Computed values

crystal & symmetry & theory & reciprocal of the direction-averaged inverse hole effective mass [m_0] \\
\hline
Al3B3P4As2 & P3m1 & MS2 & 0.376 \\
Al$_{7}$P$_{5}$Sb$_{2}$ & R3m, rhombohedral & DFT-r2SCAN & 0.283 \\